r2SCAN+rVV10 predicts that Nb4Pb2C3(0001) surface (space group P-3m1) has a vacuum work function of 4.61 eV. r2SCAN meta-GGA gives BaSr3Mn2Ti2O12 (space group P-4m2) a D_calc of 5.71 g cm⁻³, an energy above the convex hull of competing phases of 22 meV/atom and a cohesive energy per atom of 5.89 eV/atom.